With PET-OMAD-S+D3(BJ) (machine-learned potential), we obtain for Na3ScCl6 (R-3) a formation energy per atom of -2.06 eV atom⁻¹.
Calculations on La2STeH2 (P-3m1) with PBEsol+D3(BJ) (remark: doubtful: it includes the strain energy of another functional's geometry) yield a formation energy per atom of -1.59 eV atom⁻¹.